Computed values

TaCoTe2 in P21/c, Se substituting for Te (5-fold site), 1 in 16
functional: r2SCAN+D3(BJ)
lattice constant a: 8.155 Å
lattice constant b: 6.250 Å
lattice constant c: 7.712 Å
mean distance from the doped site to its 5 nearest neighbours: 2.592 Å
change in volume per atom: -0.614 %

ScHfTaO6 in P42nm, neutral Sc vacancy, 36-atom cell, from the pure elements
functional: r2SCAN+D3(BJ)
remark: doubtful: it includes the strain energy of another functional's geometry
formation energy: 15.33 eV